Computed values

tetragonal Co1 F6 K2 Ni1 (P4/mmm, No. 123)
functional: r²SCAN linear response, Monte Carlo
AFM transition temperature T_N from linear-response J_ij: 243 K

scheelite-type KOsO4, transition: Néel
functional: r²SCAN linear response, Monte Carlo
AFM transition temperature T_N from linear-response J_ij: 29 K

CsFeO2 (Ima2)
functional: r²SCAN linear response, Monte Carlo
AFM transition temperature T_N from linear-response J_ij: 1056 K

tetragonal Cl1 Cu2 Fe1 S2 (I-4m2, No. 119), transition: Néel
functional: r²SCAN linear response, Monte Carlo
AFM transition temperature T_N from linear-response J_ij: 435 K

orthorhombic Ag1 F6 Pd2 Rb1 (Pmn21, No. 31), transition: Néel
functional: r²SCAN linear response, Monte Carlo
AFM transition temperature T_N from linear-response J_ij: 592 K

tetragonal Ca2 Cl2 Ni1 O2 (I4/mmm, No. 139)
functional: r²SCAN linear response, Monte Carlo
AFM transition temperature T_N from linear-response J_ij: 216 K

rhombohedral Ac3 Fe4 La1 O12 (R32, No. 155)
functional: r²SCAN linear response, Monte Carlo
AFM transition temperature T_N from linear-response J_ij: 706 K

tetragonal Co1 Ni4 O5 (I4/m, No. 87)
functional: r²SCAN linear response, Monte Carlo
AFM transition temperature T_N from linear-response J_ij: 384 K